We ran r2SCAN+rVV10 on trigonal SmPbRbBr$_6$ [P$\bar{3}$1c] and found that its electron density-of-states effective mass is 13 m₀, its conduction band effective density of states N$_c$ at 300 K is 1.2e+21 per cm³, its splitting between the lowest and second-lowest conduction bands is 0.00 eV, its hole mass is 9.3 m₀, its density of states effective mass of holes is 14 m₀ and its N$_V$ (300 K) is 1.3e+21 per cm³.